1. intermetallic Sr5Ga5Bi (space group P-6m2): r2SCAN Vzz at the Bi nucleus -6.88 ×10²¹ V/m², EFG asymmetry parameter η at the Bi site 0.00, Bi quadrupolar coupling magnitude 70.2 MHz, highest zero-field quadrupole resonance frequency of the Bi nuclei 11.7 MHz